We ran HSE06 on interstitial P in ZrSiO4 (I41/amd) (remark: a lower state may be missing; this method missed its lab check) and found that its lowest stable charge is -3 e.
When Al-site Mo (MoAl) in α-aluminum fluoride (R-3c) is calculated with r2SCAN with HSE06 band edges (remark: a further charge may be stable; a charge may not be stable), the lowest stable charge is -2 e.